Calculated properties

reaction RuCp2* → Ru(Cp)* + (Cp)* on Ru(10-15) precovered with 1.8 (Cp) per nm², surface cell area 1.69 nm²
functional: rev-vdW-DF2
remark: the barrier may be too high, as the path starts above the reactants' lowest state
TS Ru···C distance (bond cleavage): 2.83 Å
imaginary frequency of the transition state (magnitude, rigid slab): 71 1/cm
total net Bader charge of the adsorbed species in the TS geometry: -0.78 e
ZPE(TS) − ZPE(reactant state): -0.08 eV

surface reaction Ru(C$_2$H$_4$)Cl(CO)$_3$_ads → RuCl(CO)$_3$_ads + C$_2$H$_4$_ads on RuAl(100), Al termination
functional: rev-vdW-DF2
remark: further bonds break past the saddle
TS Ru···C distance (bond cleavage): 3.22 Å
imaginary frequency of the transition state (magnitude, rigid slab): 99 1/cm
total net Bader charge of the adsorbed species in the TS geometry: -3.15 e
ZPE(TS) − ZPE(reactant state): -0.11 eV

the reaction Ru(tmm)(CO)3* → Ru(tmm)(CO)2* + CO* on Ru/Si-terminated CsCl-type RuSi(110), tmm: trimethylenemethane
functional: rev-vdW-DF2
remark: the saddle is mainly another motion than the bond's breaking
TS Ru···C distance (bond cleavage): 1.93 Å
imaginary frequency of the transition state (magnitude, rigid slab): 24 1/cm
total net Bader charge of the adsorbed species in the TS geometry: -0.30 e
ZPE(TS) − ZPE(reactant state): -0.03 eV